DFT results

With hybrid DFT (HSE06), we obtain for K2HOCl(100) [P2_1/m, no. 11] (film thickness 12.1 Å) a slab thickness between the outermost nuclei of 9.987 angstrom and a shortest interatomic distance of 0.961 angstrom.
Calculations on Cs2NH5(010) [Cm, no. 8] (film thickness 8.8 Å) with hybrid DFT (HSE06) yield a slab thickness between the outermost nuclei of 7.553 angstrom and a shortest interatomic distance of 1.014 angstrom.